Calculated properties

[DFT-PBEsol] Li₈GeO₆ (space group R-3), +1.6% biaxial strain in the (0001) plane: mean electron effective mass = 0.64 electron masses
[LAK] ordered Ge₀.₂₅Si₀.₇₅O₂ (space group C2), +1% biaxial strain in the (001) plane: mean electron effective mass = 0.53 electron masses
[DFT-PBEsol] NaLiMn₂O₄ (space group P2), -2% uniaxial strain along [001] (remark: doubtful: the k-points may have missed a band edge, or a crossing of bands): mean electron effective mass = 1.74 electron masses
[DFT-r2SCAN] WMoS₂Se₂ (space group Pm) (remark: doubtful): mean electron effective mass = 0.63 electron masses
[DFT-PBEsol] ZnSnCl6, sheet, on the lattice of ZnGeCl6 (remark: doubtful): mean electron effective mass = 1.48 electron masses
[DFT-PBE] ScGaO₃ (space group C2/m): mean electron effective mass = 0.61 electron masses
[vdW-DF-cx] ordered Zr₀.₂₅Hf₀.₇₅O₂ (space group P2/m) (remark: doubtful): mean electron effective mass = 0.92 electron masses
[AM05] NaAgLu₂O₄ (space group I-4m2): mean electron effective mass = 0.30 electron masses